wurtzite AlN in P63mc, interstitial Ni, neutral, averaged over directions | r2SCAN + T-matrix and Boltzmann transport (remark: this method missed its lab check) | defect concentration nd that lowers κL by 10% at room temperature: 4.2e+18 cm⁻³ | defect concentration nd that lowers κL by 50% at room temperature: 7.1e+19 cm⁻³
3C-silicon carbide, Mg_i, charge state +2, free-carrier scattering neglected | HSE06 (partly with r2SCAN force constants) + T-matrix and Boltzmann transport (remark: the same calculation in r2SCAN missed its lab check on dopants that give free carriers; the defect's scattering is probably a little low; may not be converged in the phonon mesh) | defect concentration nd that lowers κL by 10% at room temperature: 6.6e+18 cm⁻³ | defect concentration nd that lowers κL by 50% at room temperature: 1.3e+20 cm⁻³
cubic boron arsenide in F-43m, S_As, charge state +1, free-carrier scattering neglected | HSE06 (partly with r2SCAN force constants) + T-matrix and Boltzmann transport (remark: the same calculation in r2SCAN missed its lab check on dopants that give free carriers) | defect concentration nd that lowers κL by 10% at room temperature: 9.2e+17 cm⁻³ | defect concentration nd that lowers κL by 50% at room temperature: 1e+19 cm⁻³
zincblende gallium arsenide, La_Ga, charge-neutral defect, La displaced from the lattice site after relaxation | HSE06 (partly with r2SCAN force constants) + T-matrix and Boltzmann transport (remark: the same calculation in r2SCAN missed its lab check; from a small supercell, whose images affect the defect strongly; rough, as an atom is too loosely held to be harmonic) | defect concentration nd that lowers κL by 10% at room temperature: 3.2e+18 cm⁻³ | defect concentration nd that lowers κL by 50% at room temperature: 5e+19 cm⁻³
c-boron nitride, H_N, charge state -2, H relaxed off-center, resembling an interstitial–vacancy pair, free-carrier scattering neglected | r2SCAN + T-matrix and Boltzmann transport (remark: this method missed its lab check on dopants that give free carriers; the defect's scattering is probably a little low) | defect concentration nd that lowers κL by 10% at room temperature: 5.5e+18 cm⁻³ | defect concentration nd that lowers κL by 50% at room temperature: 7.2e+19 cm⁻³
cubic diamond (carbon), carbon vacancies, charge state +2, free-carrier scattering neglected | HSE06 (partly with r2SCAN force constants) + T-matrix and Boltzmann transport (remark: the same calculation in r2SCAN missed its lab check on dopants that give free carriers; from a small supercell, whose images affect the defect strongly; a lower structure may have been missed; this charge state may not be the stable one) | defect concentration nd that lowers κL by 10% at room temperature: 1.6e+18 cm⁻³ | defect concentration nd that lowers κL by 50% at room temperature: 2.2e+19 cm⁻³
indium gallium zinc oxide (ZnInGaO4) in R3m, Se_O, direction-averaged, neutral defects on Ga1Zn3-coordinated oxygen sites of the ordered structure | PBEsol (partly with r2SCAN force constants) + T-matrix and Boltzmann transport (remark: the same calculation in r2SCAN missed its lab check; the real, disordered material conducts heat much less well) | defect concentration nd that lowers κL by 10% at room temperature: 2.6e+19 cm⁻³ | defect concentration nd that lowers κL by 50% at room temperature: 8.2e+20 cm⁻³
zincblende indium phosphide, Li_In, charge state -2, free-carrier scattering neglected | PBEsol (partly with r2SCAN force constants) + T-matrix and Boltzmann transport (remark: the same calculation in r2SCAN missed its lab check on dopants that give free carriers; the defect's scattering is probably a little low; the change in the bonds probably reaches beyond the atoms calculated) | defect concentration nd that lowers κL by 10% at room temperature: 3e+18 cm⁻³ | defect concentration nd that lowers κL by 50% at room temperature: 4.4e+19 cm⁻³
alpha-Al2O3 in R-3c, H on O's site, charge +1, no free-carrier scattering, averaged over directions | HSE06 (partly with r2SCAN force constants) + T-matrix and Boltzmann transport (remark: the same calculation in r2SCAN missed its lab check on dopants that give free carriers; the defect's scattering is probably a little low) | defect concentration nd that lowers κL by 10% at room temperature: 1.2e+20 cm⁻³
c-silicon, Co_Si, charge-neutral, 1 unpaired spin | PBEsol (partly with r2SCAN force constants) + T-matrix and Boltzmann transport (remark: the same calculation in r2SCAN missed its lab check; leaves out scattering by the defect's spin or reorientation; rough, as its electronic state depends on the k-points) | defect concentration nd that lowers κL by 10% at room temperature: 8.6e+17 cm⁻³ | defect concentration nd that lowers κL by 50% at room temperature: 2.9e+19 cm⁻³
zinc-blende GeSi in F-43m, Zr on Ge's site, ordered model, neutral, Zr relaxed off the site | HSE06 (partly with r2SCAN force constants) + T-matrix and Boltzmann transport (remark: the same calculation in r2SCAN missed its lab check; from a small supercell, whose images affect the defect strongly; the real, disordered material conducts heat much less well) | defect concentration nd that lowers κL by 10% at room temperature: 2.2e+18 cm⁻³ | defect concentration nd that lowers κL by 50% at room temperature: 3.5e+19 cm⁻³